DFT results

ScGaAl, (001)-oriented film, about 8 Å thick (on the ordered crystal's own axes), with Cd for the outermost Ga by PBEsol+SOC -> vacuum work function 3.69 eV
Ca2LaAg2Ge2, (11-20)-oriented film, about 11 Å thick (on the ordered crystal's own axes) by PBEsol -> vacuum work function 3.32 eV
bcc Cr, (311) facet, 6.4 Å film by r2SCAN -> vacuum work function 4.22 eV [observed: Cr (Im-3m): work function 4.4 eV (photoelectric)]
RuIrNi2Al4 (R-3m), (11-20) surface, 6.2 Å film by r2SCAN -> vacuum work function 4.87 eV
VPd3Cu2 (P4/mmm, No. 123), (110) facet, 11.6 Å film by PBEsol -> vacuum work function 4.88 eV
Sr3PdP4 (Immm, No. 71), (010) facet, 13.6 Å film by HISS -> vacuum work function 3.45 eV
Sc2Ni2Zn (Immm, No. 71), (010) facet, 5.1 Å film by PBEsol -> vacuum work function 3.99 eV
HfZr2Ru3 (P-3m1, No. 164), (10-10) facet, 11.8 Å film by HSE06 -> vacuum work function 3.33 eV
Ru3RhAl4 (I4/mmm, No. 139), (100) facet, 4.2 Å film by PBEsol -> vacuum work function 4.82 eV
Al2AsSb (R-3m, No. 166), (010) facet, 9.5 Å film by PBEsol -> vacuum work function 4.33 eV
cubic Mn2FeGa, (110) facet, 8.0 Å film by PBEsol (remark: doubtful) -> vacuum work function 4.87 eV
Ta2Mo3 (R-3m, No. 166), (0001) facet, 9.3 Å film by HSE06 -> vacuum work function 3.73 eV
SrZrPt2, (110)-oriented film, about 10 Å thick (on the ordered crystal's own axes), with Ca for the outermost Sr by PBEsol -> vacuum work function 3.37 eV
Y5Bi4Te (I4/m, No. 87), (110) facet, 13.9 Å film by LDA -> vacuum work function 3.97 eV
Pt2CuIn4 (R-3m, No. 166), (11-20) facet, 10.7 Å film by HSE06 -> vacuum work function 4.26 eV
Mo3MnAl2C2 (P3m1), (11-20) surface, 5.9 Å film by PBEsol -> vacuum work function 4.13 eV
RhPd2In6 (P-3m1, No. 164), (10-10) facet, 7.8 Å film by PBEsol -> vacuum work function 4.20 eV
MgPd2Cu (Fm-3m), (110) surface, 8.6 Å film by r2SCAN (remark: doubtful) -> vacuum work function 4.36 eV
Sr2AuAl (R3m, No. 160), (11-20) facet, 6.7 Å film by HSE06 -> vacuum work function 2.92 eV
MnSnSe4 (P2/m), sheet, 1 layer by LDA -> vacuum work function 5.88 eV
IrGe (Pnma, No. 62), (100) facet, 13.9 Å film by SOGGA -> vacuum work function 4.78 eV
Ti3Ta (Imm2), (100) surface, 7.0 Å film by rev-vdW-DF2 -> vacuum work function 3.47 eV
Sc6Ru5Ge (Immm, No. 71), (001) facet, 20.2 Å film by optB88-vdW -> vacuum work function 3.73 eV
Mn2AlSi (P4/mmm, No. 123), (110) facet, 4.1 Å film by HSE06 -> vacuum work function 4.43 eV